With RPBE + harmonic transition-state theory on rescaled rev-vdW-DF2 geometries and vibrations, we obtain for F out-diffusion at the stepped Mo(321) surface (1.8 × 10¹⁴ F atoms/cm², migration from the most favorable site 2.15–4.3 Å deep to the most favorable one no deeper than 2.15 Å) (remark: not checked against measurements) a log10 of the rate coefficient in 1/s at 200 °C of 11.0, a log10 of the rate coefficient in 1/s at 300 °C of 11.4 and a log10 of the rate coefficient in 1/s at 400 °C of 11.6.